First-principles data

formula	space group	functional	SOC-induced valence-band spin splitting [meV]	spin-splitting parameter α of the valence band [eV Å]	SOC-induced conduction-band spin splitting [meV]	conduction band spin splitting parameter α_c [eV Å]
tetragonal PtCs2I2Cl4	I4/mmm, tetragonal	r2SCAN + spin-orbit coupling	0.00	0.00	0.00	0.00